Simulation summary

* SrGa2P2 (P2_1/c): r2SCAN formation energy -0.8 eV/atom
* Sr2Rh4InGa3 (P-4m2): r2SCAN formation energy -0.7 eV/atom
* Cu2ZrTe3 (P21/m): r²SCAN+rVV10 formation energy -0.6 eV/atom
* Cu3ZnGa (Cmcm): r2SCAN formation energy -0.1 eV/atom
* Y2PtAu (Amm2): r2SCAN formation energy -1.1 eV/atom
* MgSn (R-3m): r2SCAN formation energy -0.1 eV/atom
* Bi2Se (P-3m1): r²SCAN+rVV10 formation energy -0.2 eV/atom
* KNBr (C2/m): r²SCAN+rVV10 formation energy -1.3 eV/atom
* TiMoGe (Pmmn): r2SCAN formation energy -0.5 eV/atom
* Sr2Mg12Pd7 (P-6): r2SCAN formation energy -0.5 eV/atom
* Fr4O5At (I4): r²SCAN+rVV10 formation energy -1.2 eV/atom
* MnAu3Zn4 (C2/m): r2SCAN formation energy -0.2 eV/atom
* VIr3 (P63/mmc): r2SCAN formation energy -0.6 eV/atom
* Pa2H5 (Ibam): r2SCAN formation energy -0.4 eV/atom
* Tl2BaThSe4 (P2/m): r²SCAN+rVV10 formation energy -1.5 eV/atom
* Ba2Sr7 (P-3m1): r2SCAN formation energy 0.0 eV/atom
* Fr2NaHgF6 (Fm-3m): r2SCAN formation energy -2.3 eV/atom
* PrScTeO6 (P-31c): r2SCAN formation energy -2.7 eV/atom
* C22H18N4O4 (P-1): r²SCAN+rVV10 formation energy -0.2 eV/atom
* Tl3OCl (P6_3/mmc): r²SCAN+rVV10 formation energy -0.9 eV/atom
* ZnMoTeO6 (P2_12_12): r²SCAN+rVV10 formation energy -1.7 eV/atom
* BaBiAs (C2/m): r²SCAN+rVV10 formation energy -0.8 eV/atom
* Yb(BH4)2 (P42/m): r2SCAN formation energy -0.4 eV/atom
* C13H9CuN3O3S2 (P-1): r²SCAN+rVV10 formation energy -0.1 eV/atom
* Mg5AgZn4 (P4/mmm): r2SCAN formation energy -0.1 eV/atom
* C10H10O4 (P-1): r²SCAN+rVV10 formation energy -0.2 eV/atom
* Y4NiSn8 (Pmm2): r2SCAN formation energy -0.6 eV/atom
* Zr6Mn2Au (Immm): r2SCAN formation energy -0.1 eV/atom
* Ta6Mo5Co (Immm): r2SCAN formation energy -0.2 eV/atom
* Y4Fe3C5 (C2/m): r2SCAN formation energy -0.3 eV/atom
* Hg3ZrS2Cl6 (P2_1/c): r²SCAN+rVV10 formation energy -1.3 eV/atom
* HoCu4Au (F-43m): r2SCAN formation energy -0.4 eV/atom